PtAgIr3 (R3m) / LDA / heat of formation 0.16 eV atom⁻¹
CaTiO3 (Pm-3m), on the lattice of SrTiO3 / PBE / incompressibility 145 GPa [expt.: unstrained CaTiO3 (perovskite, Pnma): bulk modulus 177 GPa (adiabatic)]